In experiments on W (Im-3m), the work function is 4.55 eV (thermionic). We ran DFT-PBEsol on W (301) (space group Im3̄m) (stepped surface with (100) terraces, unreconstructed) (remark: not checked against measurements) and found that its vacuum work function is 4.2 eV.
We ran r²SCAN+rVV10 on rescaled PBEsol geometries on the (7 5 1̄) facet of Rh (space group Fm3̄m) (stepped surface with (110) terraces, unreconstructed) (remark: not checked against measurements; run without spin, though a magnetic state lies lower) and found that its vacuum work function is 4.7 eV.